Calculations on SrZnSbF in P4/nmm with DFT (r2SCAN) yield an average volume per atom of 22 Å3/atom.